Calculated properties

Task: estimate the spin-polarised G0W0@r²SCAN result for tetragonal MoZrO4 (space group I41/amd) (start: r²SCAN).
Answer: G0W0 quasiparticle energy of the lowest unoccupied d level measured from E_C (r2SCAN start) 0.00 eV

Q: What does r²SCAN give for hexagonal triiron carbide (space group P6322)?
A: The largest site-resolved magnetic moment is 2.32 Bohr magnetons, the magnetisation μ_0M is 2.00 T, the magnitude of the spin polarisation P at the Fermi energy is 45 % and the energy gain of the FM state over the most stable alternative spin configuration is 25 meV per magnetic atom.
Experimentally, Fe3C (cementite, Pnma) has a saturation magnetisation of 1.24 T.

Q: What does r²SCAN give for the (001) surface of NiIr2Zn2GeSb (space group P4/nmm) (slab: large)?
A: The hydrogen adsorption energy calculated with the r²SCAN functional is -0.38 eV, the adsorption energy of CO calculated with the r²SCAN functional is -0.03 eV and the r2SCAN adsorption energy of H relative to that of CO is -0.35 eV.

Q: What does r²SCAN give for orthorhombic Al6MgGeP8 (space group Pmn21)?
A: The shear modulus G is 46 GPa and the Young's modulus (Y) is 116 GPa.

Q: What does r²SCAN give for tetragonal PdNiSr2B2N2 (space group P-4m2)?
A: The total magnetic moment per atom is 0.00 μ_B/atom.

Q: What does r²SCAN give for a (110)-oriented surface of monoclinic Rh2AcSi2 (space group P21/c)?
A: The WF is 2.96 eV.

Q: What does r²SCANh give for orthorhombic TaLu3O7 (space group C2221) (no spin)?
A: The ΔE_f is -3.69 eV per atom.

Q: What does r²SCAN give for PdScO2 (space group R-3m)?
A: The ΔE_f is -2.43 eV per atom.